DFT results

DD-r2SCAN gives Nb on Hf's site next to a vacancy of O in monoclinic HfO2 in P21/c (on the O site with 4 Hf neighbours at a mean 2.20 Å, net spin 1 μB at charge 0 and 2 μB at charge -1) (remark: such values missed their lab check) a free-to-bound emission linewidth at 0 K (electron capture in charge state 0) of 0.50 eV.